DFT results

| compound | system | theory | remark | result |
|---|---|---|---|---|
| bare W(110) surface | reaction SiH3(NSi2H6) → SiH3(NSi2H6)* (between the inhibitors) at a full inhibitor layer of aniline (bound by aniline → C6H6N* + ½ H2; 2.7 per nm²), lateral cell area: 1.48 nm² | r2SCAN+rVV10 | not checked against measurements; the inhibitors move aside, over an unknown barrier | reaction energy (from the separated reactants to the adsorbed products) -2.38 eV |
| amorphous SiO2 with 4.1 OH/nm² | reaction O-[C3H9Si]* + ZrCp(NMe2)3 → O-Zr(C5H5)(NMe2)2* + [C3H9Si]NMe2 (ZrCp(NMe2)3 = (cyclopentadienyl)tris(dimethylamido)zirconium) at a full inhibitor layer of (dimethylamino)trimethylsilane (bound by SiMe3(NMe2) + H* → SiC3H9* + C2H7N; 2.8 per nm²), less one molecule per cell,, lateral cell area: 1.45 nm² | r2SCAN+rVV10 | not checked against measurements; one patch of a glass that a learned potential made; the slab has a lower form | reaction energy (from the separated reactants to the separated products) 0.11 eV |